Calculated properties

lutetium polonide in #225, Zr_Lu defect, 1/16 substitution / r2SCAN+D3(BJ) / DOS within ~0.4 eV of E_F 0.669 states/eV per atom
Co2FeSi in Fm-3m, Cu substituting for Fe, 1 in 8 / vdW-DF2 / DOS within ~0.4 eV of E_F 1.024 states/eV per atom / spin polarisation near the Fermi level -60.09 % / total magnetic moment per cell 39.22 μB / highest spin moment of any atom 2.810 μB
Mo2V2Se7Te in Cm / rVV10 / DOS within ~0.4 eV of E_F 0.264 states/eV per atom / spin polarisation near the Fermi level -24.05 % / highest spin moment of any atom 0.927 μB
La2CrFeB8 in Amm2 / r²SCAN / DOS within ~0.4 eV of E_F 0.202 states/eV per atom / spin polarisation near the Fermi level 29.21 % / highest spin moment of any atom 2.096 μB
tungsten digermanide in #63 / WC / DOS within ~0.4 eV of E_F 0.391 states/eV per atom
Fe2P-type Pt2Ge in P-62m, Pd substituting for Pt (10-fold site), 16.7% Pd / HSE (remark: doubtful) / DOS within ~0.4 eV of E_F 0.201 states/eV per atom
alpha-titanium in #194 / r²SCAN / DOS within ~0.4 eV of E_F 1.170 states/eV per atom
Ga4Cu3La in #123, Cu_Ga⁰ defect, 32-site supercell / rev-vdW-DF2 / DOS within ~0.4 eV of E_F 0.441 states/eV per atom